{"compound": "a-Ga-Zn-O (cation ratio Ga:Zn = 2:1)", "system": "Ga atom (bonded to 4 O at 1.80 to 1.93 Å) (the lower in coupling of 2 such), quenched structure 5, no defects", "method": "LAK on r2SCAN geometries", "remark": "such values missed their lab check; a learned potential made the glass", "C_Q (e²qQ/h) of ⁷¹Ga [MHz]": -19.1}
{"compound": "a-In-Ga-O (cation ratio In:Ga = 1:5)", "system": "Ga atom (bonded to 4 O; 2.91 Å from the defect) at interstitial H (charge -1; as H on metal; nearest metals In at 1.8 Å, Ga at 2.5 Å, Ga at 2.7 Å, Ga at 2.9 Å and Ga at 3.0 Å)", "method": "r2SCAN", "remark": "such values missed their lab check; a learned potential made the glass; usually not the lowest form at this charge", "C_Q (e²qQ/h) of ⁷¹Ga [MHz]": 10.8, "η (EFG)": 0.59}